{"formula": "indium gallium sulfide (InGaS2)", "case": "isolated sheet, bilayer, 0° twist, S over deeper-lying S", "xc": "PBE+D3(BJ)", "remark": "doubtful", "ionization potential (IP) [eV]": 5.7}
{"formula": "SnS2", "case": "sheet, two layers, parallel, S over a deeper S", "xc": "LDA", "ionization potential (IP) [eV]": 6.8}